First-principles data

With DFT (PBEsol), we obtain for the (110) surface of WVO4 (space group I41md) (7.1 Å film) a D(E) averaged from about 0.2 eV below to about 0.2 eV above EF of 0.383 states/eV per atom.
With DFT (PBEsol), we obtain for Sc4Bi2O (space group I4/mmm) a D(E) averaged from about 0.2 eV below to about 0.2 eV above EF of 0.794 states/eV per atom, a Voigt–Reuss–Hill shear modulus of 29.92 GPa, a Hill-averaged Young's modulus of 80.67 GPa, an elastic constant C11 of 153.5 GPa, an elastic constant C12 of 55.89 GPa and an elastic constant C13 of 64.42 GPa.